r²SCAN run on Ti4BN2 [Cmcm] finished: shear modulus of elasticity = 148 GPa, Young modulus = 365 GPa
r2SCAN+rVV10 run on In2GeBi2 [C2/m] finished: atomic volume = 28.6 Å3/atom